DFT results

Within r²SCAN, RhWV2 in #123 (at the lattice parameters of Ti2WRh) (remark: doubtful) is found to have an electrical resistivity at 300 K of 139.7 μΩ cm.